Relaxed structures from a DFT study of hexafluorobutadiene adsorbed on bare GaN(10-10)

They can include metastable forms and reference structures, such as a clean host or a free molecule. Learned potentials proposed many of the starting structures, and made any amorphous part.

A slab (C4F6Ga48N48), relaxed in r2SCAN+rVV10 with the first 48 atoms held:
106
Lattice="10.8451 0 0 -4.9375 9.0948 0 0 0 30" pbc="T T F"
N 8.517 0.959 5
N 0.464 2.475 5
N 3.256 3.991 5
N 6.048 5.507 5
N -2.005 7.022 5
N 0.787 8.538 5
Ga 1.319 0.9 5.248
Ga 4.111 2.416 5.248
Ga 6.903 3.932 5.249
Ga -1.15 5.448 5.248
Ga 1.642 6.963 5.248
Ga 4.434 8.479 5.248
Ga 6.825 0.746 5.797
Ga -1.228 2.262 5.797
Ga 1.564 3.777 5.797
Ga 4.356 5.293 5.797
Ga -3.697 6.809 5.797
Ga -0.904 8.325 5.797
N 3.105 0.939 5.881
N 5.897 2.455 5.882
N -2.155 3.97 5.882
N 0.637 5.486 5.881
N 3.429 7.002 5.881
N -4.624 8.518 5.881
N 7.118 0.207 7.729
N -0.935 1.723 7.729
N 1.857 3.238 7.729
N 4.649 4.754 7.729
N -3.404 6.27 7.729
N -0.612 7.786 7.729
Ga -0.011 0.02 7.779
Ga 2.781 1.536 7.779
Ga 5.574 3.052 7.779
Ga -2.48 4.567 7.779
Ga 0.313 6.083 7.779
Ga 3.105 7.599 7.779
N 1.699 0.199 8.649
Ga 8.215 1.515 8.622
N 4.491 1.715 8.649
Ga 0.163 3.03 8.622
N 7.283 3.232 8.65
Ga 2.955 4.546 8.622
N -0.769 4.747 8.649
Ga 5.747 6.062 8.622
N 2.023 6.262 8.649
Ga -2.306 7.577 8.622
N 4.815 7.778 8.649
Ga 0.486 9.093 8.622
Ga 1.414 0.779 10.468
N 8.5 0.95 10.466
Ga 4.176 2.269 10.523
N 0.475 2.482 10.471
Ga 6.962 3.792 10.504
N 3.259 3.998 10.502
Ga -1.06 5.323 10.504
N 6.034 5.5 10.466
Ga 1.738 6.829 10.537
N -1.994 7.027 10.467
Ga 4.488 8.334 10.47
N 0.77 8.53 10.507
Ga 9.575 2.334 11.286
N -4.615 8.514 11.279
Ga 6.797 0.771 11.361
N 5.87 2.472 11.41
Ga 1.544 3.816 11.375
N -2.179 4.016 11.357
Ga 4.366 5.327 11.403
N 0.636 5.527 11.42
Ga 7.157 6.792 11.361
Ga -0.945 8.323 11.419
N 3.062 0.946 11.456
N 3.456 7.054 11.48
Ga 10.813 0.032 13.003
N 9.895 1.71 13.103
N 7.445 6.247 13.163
N 7.136 0.167 13.278
Ga 2.812 1.52 13.347
Ga 5.576 3.015 13.344
N 1.864 3.197 13.274
Ga -2.454 4.553 13.297
N 4.666 4.746 13.289
N -0.658 7.756 13.328
Ga 0.34 6.054 13.364
Ga 3.156 7.584 13.407
Ga 8.145 1.67 13.844
Ga 5.342 0.112 13.92
Ga 0.068 3.109 13.935
Ga 2.88 4.674 13.912
N 7.287 3.233 14.075
N -0.752 4.719 14.088
N 1.56 0.178 14.153
N 4.483 1.693 14.155
Ga 5.812 6.013 14.181
N 2.057 6.271 14.163
N 4.998 7.909 14.168
Ga -2.343 7.447 14.262
C 0.86 0.255 15.348
F 0.181 1.605 15.493
C 5.62 8.214 15.475
C 6.262 6.846 15.972
F -2.795 5.378 16.096
C -3.046 6.739 16.062
F 4.704 8.666 16.384
F 1.609 0.296 16.451
F 5.703 6.474 17.164
F -2.553 7.197 17.242

A slab (C4F6Ga48N48), relaxed in r2SCAN+rVV10 with the first 48 atoms held:
106
Lattice="10.8451 0 0 -4.9375 9.0948 0 0 0 30" pbc="T T F"
N 8.517 0.959 5
N 0.464 2.475 5
N 3.256 3.991 5
N 6.048 5.507 5
N -2.005 7.022 5
N 0.787 8.538 5
Ga 1.319 0.9 5.248
Ga 4.111 2.416 5.248
Ga 6.903 3.932 5.249
Ga -1.15 5.448 5.248
Ga 1.642 6.963 5.248
Ga 4.434 8.479 5.248
Ga 6.825 0.746 5.797
Ga -1.228 2.262 5.797
Ga 1.564 3.777 5.797
Ga 4.356 5.293 5.797
Ga -3.697 6.809 5.797
Ga -0.904 8.325 5.797
N 3.105 0.939 5.881
N 5.897 2.455 5.882
N -2.155 3.97 5.882
N 0.637 5.486 5.881
N 3.429 7.002 5.881
N -4.624 8.518 5.881
N 7.118 0.207 7.729
N -0.935 1.723 7.729
N 1.857 3.238 7.729
N 4.649 4.754 7.729
N -3.404 6.27 7.729
N -0.612 7.786 7.729
Ga -0.011 0.02 7.779
Ga 2.781 1.536 7.779
Ga 5.574 3.052 7.779
Ga -2.48 4.567 7.779
Ga 0.313 6.083 7.779
Ga 3.105 7.599 7.779
N 1.699 0.199 8.649
Ga 8.215 1.515 8.622
N 4.491 1.715 8.649
Ga 0.163 3.03 8.622
N 7.283 3.232 8.65
Ga 2.955 4.546 8.622
N -0.769 4.747 8.649
Ga 5.747 6.062 8.622
N 2.023 6.262 8.649
Ga -2.306 7.577 8.622
N 4.815 7.778 8.649
Ga 0.486 9.093 8.622
Ga 1.393 0.769 10.485
N 8.519 0.981 10.488
Ga 4.202 2.296 10.486
N 0.46 2.48 10.484
Ga 6.988 3.788 10.515
N 3.23 3.992 10.496
Ga -1.076 5.312 10.496
N 6.05 5.496 10.482
Ga 1.72 6.817 10.508
N -2.001 7.017 10.469
Ga 4.484 8.344 10.479
N 0.788 8.53 10.488
N 3.113 0.956 11.325
N 6.205 8.519 11.31
Ga 6.809 0.777 11.364
Ga -1.222 2.307 11.408
N 5.889 2.485 11.404
Ga 1.519 3.786 11.421
N -2.152 4.024 11.445
Ga 4.334 5.321 11.355
N 0.601 5.508 11.427
Ga -3.699 6.834 11.354
N 3.414 7.03 11.396
Ga -0.93 8.337 11.371
Ga 2.923 1.512 13.177
N 9.918 1.655 13.223
N -3.407 6.335 13.244
Ga 5.84 8.98 13.155
N 7.139 0.195 13.267
Ga 5.602 3.017 13.345
N 1.884 3.191 13.273
Ga 8.292 4.597 13.296
N 4.646 4.712 13.256
Ga 0.368 6.147 13.268
Ga 3.123 7.579 13.331
N -0.68 7.792 13.264
Ga 5.356 0.108 13.909
Ga 8.172 1.673 13.908
Ga 2.851 4.673 13.903
Ga 5.66 6.178 13.877
N 1.588 0.399 13.987
N 4.519 1.699 14.125
N 7.301 3.256 14.133
N 2.022 6.275 14.108
N 4.814 7.757 14.121
Ga -2.451 7.79 14.218
Ga 0.609 2.148 14.296
N -0.871 4.98 14.263
C -0.803 4.924 15.525
F 0.077 2.529 15.929
F 0.356 5.075 16.151
C -2.221 7.362 16.189
C -1.96 4.872 16.45
F -0.849 7.541 16.445
C -2.613 6.005 16.723
F -2.874 8.291 16.934
F 8.58 3.716 17.02
F 7.171 5.98 17.524
